Task: estimate the r2SCAN+rVV10 result for a single Mo adatom on Ta(110) with Ge in a quarter of its top layer (remark: the adatom is metastable, as it's lower once it enters or rearranges the surface; the clean slab's structure differs between functionals; the added element's arrangement is assumed).
Answer: shortest distance to an Ge atom at the most stable adsorption site 2.48 Å, had at the global-minimum site (zero at the clean surface's outermost atom) 1.32 Å, Bader charge in the ground-state adsorption site -0.41 e and absolute value of the Hirshfeld-projected spin moment on the adatom, most stable site 0.00 μ_B